Simulation summary

gadolinium yttrium copper oxide (GdY$_3$Cu$_2$O$_8$) (space group Amm2) was studied in DFT-r2SCAN (remark: doubtful: the cell and its end members may not have kept one structure), where its mixing energy relative to Gd$_2$CuO$_4$ and Y$_2$CuO$_4$ in the I4/mmm structure equals -5.303 meV atom⁻¹.

gadolinium yttrium copper oxide (GdYCuO$_4$) (space group Cmcm) was studied in DFT-PBEsol (remark: doubtful: the cell and its end members may not have kept one structure), where its mixing energy relative to Gd$_2$CuO$_4$ and Y$_2$CuO$_4$ in the I4/mmm structure equals 0.968 meV atom⁻¹.